Calculated properties

W by PBEsol → electron-phonon coupling constant λ 0.299, electrons' mean free path at 300 K 17.32 nm; vs experiment: electron–phonon coupling constant = 0.28 (empirical, from tunnelling, Tc and specific heat)
BaCF [C2/m], +1.2% biaxial strain in the (001) plane by PBEsol → volume 21 Å³/atom
In₃Ga₃AlAs₇ [R3m] by r²SCAN → volume 25 Å³/atom
LuSBr [Pmmn] by rVV10 (remark: without LO-TO splitting) → top optical phonon 314 cm-1
GaO [Immm], +4.5% biaxial strain in the (001) plane by r²SCAN → volume 14 Å³/atom
Ba₄SiGeO₈ [Pmn2₁], at 16 GPa by PBEsol (remark: without LO-TO splitting) → top optical phonon 964 cm-1
BaScGeF [P4/nmm], -1% biaxial strain in the (110) plane by PBEsol → calculated band gap 0.5 eV
Li₃SbSe₃S [Cm] by r²SCAN → lowest optical phonon at the zone centre (negative if imaginary) 65.15 cm⁻¹
Sc₂HfN₂ [Immm] by TPSS → density of states within about 0.4 eV of the Fermi level 0.465 states/eV per atom
In₃Al₃Sb₂As₄ [P3m1], -1% biaxial strain in the (11-20) plane by PBEsol → volume 27 Å³/atom
NaAgLiRhH₆ [F-43m] by r2SCAN+D3(BJ)-ATM → static permittivity 12
SnGeC4 [P3m1] by PET-OMAD-S (machine-learned potential) → energy of formation 1.0 eV/atom
SnTe [P3m1] by optB88-vdW → density of states within about 0.2 eV of the Fermi level 0.116 states/eV per atom
SnSi₅C₄Ge₂ [P3m1] by SCAN (remark: doubtful: it includes the strain energy of another functional's geometry) → energy of formation 0.3 eV/atom
KRb₃Pt₂H₄ [P-4m2], -1.6% uniaxial strain along [100] by WC → volume 25 Å³/atom
ZrSi₂C₃ [Imm2], -1.5% uniaxial strain along [010] by HSE06 → longest distance from C to its first shell of neighbours 2.141 Å, mean transverse strain 0.543 %
Li3AsSe3S [Cm] by PBEsol → lowest optical phonon at the zone centre (negative if imaginary) 47.24 cm⁻¹, mean electronic relative permittivity 5.945, long-wavelength refractive index (mean over directions) 2.438
In₅GaP₄Sb₂ [C222] by SG4 → bulk modulus 59 GPa
LaIBr₂ [Cmc2₁], +2% uniaxial strain along [100] by r2SCAN+D3(BJ) → volume 35 Å³/atom
Ta5Pt [P2/m] by PBEsol → volume 17 Å³/atom
Ga5AlP6 [C222] by PET-OMat-S (machine-learned potential) → mean lattice thermal conductivity at 300 K 47.17 W/(m K), mean lattice thermal conductivity at 300 K with a single isotope of each element 48.75 W/(m K)
Rb2SiP2 [Ibam] by vdW-DF-C09 (remark: doubtful: it includes the strain energy of another functional's geometry) → energy of formation -0.6 eV/atom
Ba₂PbGeO₆ [P2₁] by vdW-DF2 → energy of formation -2.2 eV/atom
CaSiO3 [Cmcm] by AM05 → calculated smallest direct gap 3.706 eV